Calculated properties

reactant complex of the gas-phase ligand exchange Sb(N(CH3)2)3 + BH3 → SbH(N(CH3)2)2 + BH2N(CH3)2, S = 0 / ωB97X-D3(BJ) / B-N distance (bond that the reaction forms) 1.62 Å / B-N Mayer bond order (bond that the reaction forms) 0.70
fourth transition state in the aqueous cleavage of the B-N bond of B(NH2)2-NHB(NH2)2 (a cluster model of boron nitride) by acid hydrolysis with H3O⁺, 3 further explicit waters, etchant at 1 mol/L, associative path; at this point: H transfer / B3LYP-D4/C-PCM / B-N distance (bond to the leaving group) 1.552 Å / magnitude of the imaginary frequency 688 cm-1
first transition state in the aqueous cleavage of the B-N bond of B(NH2)(OH)-NHB(NH2)2 (a cluster model of boron nitride) by water, 3 further explicit waters, in pure water, associative path; at this point: B-O forms / B3LYP-D4/C-PCM / B-N distance (bond to the leaving group) 1.461 Å / magnitude of the imaginary frequency 221 cm-1 / B-O distance (forming bond) 1.939 Å / angle between the forming bond and the bond to the leaving group 106 degrees